GGA-PBE run on paraelectric SnPS3, +0.75% biaxial strain in the (001) plane finished: unit-cell edge length a = 6.676 Å, b = 7.763 Å, unit-cell parameter c = 11.40 Å, density = 3.338 g/cm^3, average nearest-neighbor distance ⟨d_NN⟩ = 2.187 Å, d_min(S–first shell) = 2.030 Å [measured: unstrained SnPS3 (monoclinic, second modification): density 3.56 g/cm³]
HSE03 run on Al3InO6 [R-3, no. 148] finished: calculated lowest direct bandgap = 5.352 eV